* Ba2SbI (R-3m, rhombohedral): a fit to the RPA's screening (on r2SCAN's bands) inverse range of the screening 1.11 Å⁻¹
* LiBO2 (P212121, orthorhombic), gap: HSE06, wavelength: 193, thickness: 500: r2SCAN with independent particles and HSE06's gap, where absorption reaches 1 per μm (remark: by direct transitions alone, 0.48 eV above the indirect gap) photon energy at which absorption reaches 1 per μm 10.37 eV
* TiScRbO4 (P21/m, monoclinic): r2SCAN+rVV10 volume 14.4 Å³/atom
* CoMoO6H6 (P21, monoclinic): r2SCAN+U+rVV10 density 3.86 g/cm³, energy above competing phases 4 meV/atom
* SnPb2F6 (Pm, monoclinic): r²SCAN density 6.96 g/cm³, cohesive energy 4.04 eV/atom
* HoNaCs2S3 (C2/m, monoclinic): r²SCAN (remark: 4f moments left out) net moment 0.00 μB/atom
* MnN6 (P-3m1, trigonal): GGA-PBE volume 14.9 Å³/atom
* PtK2As2 (Cmcm, orthorhombic), NM calculation: r²SCAN energy of formation -0.62 eV/atom
* Cs2Li2O4H2 (Immm, orthorhombic): r²SCAN volume 17.5 Å³/atom
* CoTaB (Pnma, orthorhombic): r²SCAN (remark: the magnetic order is undecided) largest atomic moment 0.37 μB, magnetisation 0.15 T, size of the spin polarisation at Fermi level 6 %, lead of parallel spins over the best other order 1 meV per magnetic atom
* PtLaSb (P63mc, hexagonal): the RPA on formation and cohesion (on PBEsol's orbitals) formation energy by the RPA -1.25 eV per atom
* Rb2(OH)2·H2O (Cm): HSE06 calculated band gap 5.18 eV